DFT results

At the HSE06@PBE level, ordered Ge0.75Si0.25O2 in #10 shows a calculated lowest direct band-gap energy E_dir of 4.118 eV.
At the HSE06@PBE level, BiGaO3 in R3c shows a calculated lowest direct band-gap energy E_dir of 4.611 eV.
According to PBEsol+U, PbZnSSe in P3m1 has a calculated lowest direct band-gap energy E_dir of 1.474 eV.
At the HSE06@PBE level, ordered AlSe0.75S0.25 in #156 shows a calculated lowest direct band-gap energy E_dir of 3.061 eV.